Calculated properties

When the (011) anticotunnite Li2O surface is calculated with DFT-r2SCAN, the E_surf is 0.8 J/m^2.
Experimentally, SiO2 (phase not stated) has a mean surface energy of 0.287 J/m². We ran r2SCAN+rVV10 on the (100) cubic SiO2 surface (I-43m) (remark: may be polar) and found that its E_surf is 1.9 J/m^2.
When the (001) tetragonal Sr2TiVN4 surface (P4mm) is calculated with DFT-r2SCAN (remark: may be polar), the E_surf is 0.7 J/m^2.
We ran r2SCAN+rVV10 on the (101) monoclinic CsRbKAuPb3Sn surface (Pc) and found that its E_surf is 0.3 J/m^2.